Task: estimate the PBEsol with spin–orbit coupling result for 1T-SiTe2 (P-3m1).
Answer: maximum phonon energy 38 meV